Simulation summary

crystal, symmetry, system, theory, remark, result, experiment
Sn₂Ni₂Pr, I4/mmm, -, "Meep, on r²SCAN+rVV10", -, wire-grid polarisation extinction ratio for 248 nm light 32.3 dB; TM transmittance of the wire-grid polarizer at 248 nm 47 %, -
phenacite-type Ge₃N₄, -, -, DFT (PBEsol), -, enthalpy of formation -0.16 eV atom⁻¹, "Ge3N4 (phase not stated): formation enthalpy = -15.7 kcal/mol, or -0.0973 eV/atom (298 K)"
WTa₃, Immm, -, "the Boltzmann equation for a metal (r²SCAN, scaled by Ziman's formula, with PBEsol's spin-orbit correction)", -, "ρ_ph(77 K) from Ziman's formula (r2SCAN, with any SOC correction) 2.21 μΩ-cm", -
PdDy₂Tb(110) surface, Pnma, -, r2SCAN meta-GGA, -, work function 3.38 eV, -
Sn₄Cu₃CaO₁₂, Im3̄, -, "r²SCAN+U, with HSE06's ε∞", -, highest phonon frequency at Γ with the non-analytical term correction 730 cm^-1, -
VHfBr₆, R3, -, r²SCAN+U, -, enthalpy of formation -1.47 eV atom⁻¹, -
IrB₃(101̄2) surface, P6₃/mmc, -, r2SCAN meta-GGA, -, E_surf 1.79 J m-2, -
Al₄Fe₉La₆As, I4/mcm, -, r2SCAN meta-GGA, -, enthalpy of formation -0.32 eV atom⁻¹, -
Mg4ZnSe5, P21, "temperature: 900, bands: hse06, carriers: electrons, doping: 19", "strained cells' levels (r²SCAN, without spin-orbit coupling)", -, deformation potential constant E_1 for electrons 3.9 eV, -
Sn₇Ir₅, P4̄n2, -, r2SCAN meta-GGA, -, mean atomic volume 20.1 Å^3/atom, -
InSb₃Te₆, P2₁/m, -, perturbation theory (r²SCAN), -, high-frequency dielectric constant used as input to AMSET 23.5, -
Mg₃TeSe₂, Cmc2₁, -, r²SCAN+rVV10, -, mean atomic volume 28.3 Å^3/atom, -
Sc₈As₄S₃, C2/m, "gap: HSE06, wavelength: 248, period: 100, width: 30, height: 150", an index that was given by hand, with an index that was given by hand, wire-grid polarisation extinction ratio for 248 nm light 25.6 dB; TM transmittance of the wire-grid polarizer at 248 nm 45 %; optical constant n of the film at a wavelength of 248 nm 1.82; 248 nm k value of the film 2.08, -
Al₂MgGeN₄, I4̄2m, -, "GIPAW in r²SCAN-L, on the structure from r²SCAN", -, ²⁵Mg chemical shift 80.5 ppm, -
AlY₃O₆, Cmc2₁, -, HSE06 hybrid DFT, -, calculated E_g^dir 6.24 eV; calculated E_g (with SOC) 6.10 eV; volumetric mass density 4.98 g/cc; formation energy with respect to competing phases 18 meV/atom, -
Ga₅As₃S₃, Cm, -, r²SCAN+rVV10, -, volumetric mass density 4.56 g/cc; formation energy with respect to competing phases 23 meV/atom; cohesion energy 3.64 eV atom⁻¹, -
orthorhombic ZnGeN₂, Pna2₁, -, r2SCAN meta-GGA, -, "lattice thermal conductivity along the a axis at room temperature from the Boltzmann transport equation with r2SCAN 61.87 W/mK; component of the lattice thermal conductivity tensor along b at room temperature (DFT-r2SCAN, BTE) 63.82 W/mK; lattice thermal conductivity along [001] at room temperature obtained by solving the BTE with r2SCAN force constants 66.41 W/mK; phonon MFP at 50% of cumulative κ_L at room temperature from the Boltzmann transport equation with r2SCAN 470.3 nm; lattice contribution to the thermal conductivity at room temperature (directional average, single isotope per element, r2SCAN + BTE) 69.13 W/mK; 4ph scattering rate Γ_4ph normalised by the total rate for heat-carrying modes at room temperature (BTE with r2SCAN force constants) 3.7 %", -
chalcopyrite GaAgSe₂, -, -, "AMSET without the carriers' screening of phonons (r²SCAN's bands fitted to HSE06's, with spin-orbit coupling)", -, "polar optical phonon (POP) fraction of intrinsic hole scattering at 600 K 93 %; ratio of the maximum p-type power factor along the best axis to the worst-axis power factor at the same carrier concentration (AMSET, 600 K) 1.1; p-type PF_max (AMSET, best axis, 600 K) 9.4 μW/(cm K²); AMSET electrical conductivity at 600 K for a hole concentration of 10¹⁹ cm⁻³ 20 S/cm; hole drift mobility μ computed using AMSET at a carrier density of 10¹⁹ cm⁻³ and 600 K 13 cm²/Vs", -
Cd₅OS₄, I4̄, -, r²SCAN+rVV10, -, mean atomic volume 22.9 Å^3/atom, -
Mg2SiSe4, Pnma, -, r²SCAN+rVV10, -, enthalpy of formation -1.08 eV atom⁻¹, -
Sc₆N₅, C2/m, -, "r²SCAN, with independent particles", -, 193 nm k value of the film 1.48; optical constant n of the film at a wavelength of 193 nm 2.25; thickness for OD 3 at 193 nm 70 nm, -
WTi₇N₈, Fm3̄m, -, r2SCAN meta-GGA, -, mean atomic volume 9.5 Å^3/atom, -
KCuZrTe3, P21/m, temperature: 300, HSE06 hybrid DFT, -, HSE06 lattice thermal conductivity κ_lat in the c direction at room temperature from the phonon Boltzmann equation 0.59 W/mK, -
Zn₇CaO₈, P3m1, -, HSE06 hybrid DFT, -, calculated VBM–CBM gap 2.80 eV, -